| compound | symmetry | case | method | remark | result |
|---|---|---|---|---|---|
| aqueous Si(OH)$_{2}$F-OSiH$_{3}$ + F⁻ reaction (Si–O cleavage, SiO$_{2}$ cluster model) | - | explicit solvation by 4 further H2O, 1 mol dm⁻³ etchant, by an associative mechanism | B3LYP-D4/C-PCM | this method missed its lab check | Gibbs free energy increase at 25 °C between the two points that define the ωB97M-V barrier 51.0 kJ mol⁻¹ |
| glassy phosphosilicate network of composition Si$_{32}$P$_{4}$O$_{74}$ with 0.125 P atoms per Si | - | reaction P=O + HCl → P(Cl)-OH of one molecule with one P=O bond, one reaction site chosen for a low transition state: 1.45 Å double bond, attacked P 4-fold coordinated by O, doubly bonded O coordinated to 1 P | transition-state theory on r2SCAN+rVV10 | not checked against measurements; the glass is a bond-switching model; the highest of 2 saddles; no tunnelling or back reaction | log10 of the pre-exponential factor in s⁻¹ at 25 °C, including the zero-point contribution 11.2; log10 rate coefficient (s⁻¹, molecule already at the bond, 400 °C) 3.4; lg r at 400 °C (reaction frequency r per bond in s⁻¹, gas uptake equilibrated at 1 bar) -1.5; log10 of the pre-exponential factor in s⁻¹ at 400 °C, including the zero-point contribution 11.7; log10 rate coefficient (s⁻¹, molecule already at the bond, 900 °C) 7.1; lg r at 900 °C (reaction frequency r per bond in s⁻¹, gas uptake equilibrated at 1 bar) 1.2 |
| CuAl2 | I4/mcm | randomly placed Pd atoms on Cu sites, 11.9 per 100 lattice sites, or 36% of the Cu sites | PBEsol | - | typical spacing from one palladium atom to the closest other palladium atom 3.73 Å; typical shortest Pd–Cu distance for each Pd atom 2.49 Å; typical shortest Pd–Al distance for each Pd atom 2.57 Å; typical spacing from one copper atom to the closest other copper atom 2.40 Å; typical shortest Cu–Al distance for each Cu atom 2.54 Å; typical spacing from one aluminum atom to the closest other aluminum atom 2.71 Å |
| bare MgO(100) | - | O atom (bonded to C; O-C 1.15 Å) of intact adsorbed Mo(CO)6, coverage 0.71 per nm² | HSE06 ΔSCF on r2SCAN+rVV10 geometries | not checked against measurements; a bond of the surface opens | ΔE$_{B}$(O 1s) vs. O bonded to C in gas-phase molybdenum hexacarbonyl -2.50 eV |
| PtAl2 | Fm-3m | N migration by the interstitial mechanism, under 1 bar each of NH3 and H2, as if the solution stayed dilute and no compound formed | r2SCAN+rVV10 + harmonic transition-state theory on rescaled r2SCAN geometries and vibrations | not checked against measurements; the lowest interstitial has a host atom off its site, which may take a high barrier to reach; in the undisturbed crystal it would dissolve less, bind to vacancies much more strongly and perhaps move faster; beyond the dilute limit, so only a formal value | base-10 logarithm of the permeability in atoms per meter per second at 800 °C 13.5 |
| CoSi2 | Fm-3m | Ir migration by the vacancy mechanism, on Co's site, paired with a vacancy of Co | PBEsol on r2SCAN geometries | not checked against measurements; an upper bound; activation energies built on it missed their lab check | migration energy for three-dimensional diffusion 2.40 eV; energy of the highest solute–vacancy exchange transition state above the lowest-energy solute–vacancy pair 1.78 eV |
| 4H-SiC | - | interstitial H atom adjacent to Mg substituting for Si, Si_k site, net magnetic moment 1 μB when the charge is 0 and 0 μB when it is -1 | r2SCAN | such values missed their lab check | full width at half maximum of the emission band at 0 K for electron capture at charge 0 0.34 eV |
| low-cristobalite SiO$_{2}$(101) (single-silanol coverage: 4.9 nm⁻²) | - | band of the rock of CH3 bonded to Al (mixed with the motion of the slab's own bonds; 2 modes per cell) at the reacting site after the step O-SiMe3* + AlMe2(OiPr) → O-AlMe(OiPr)* + SiMe4 (earlier: SiMe3(NMe2) binds at O-H and loses NMe2 as HNMe2), 1.6 nm² surface cell | r2SCAN+rVV10 | such values missed their lab check in r2SCAN+rVV10; the product may have lower forms; less sure, as it couples to atoms that were held | intensity-weighted centroid of the harmonic frequencies 651 1/cm |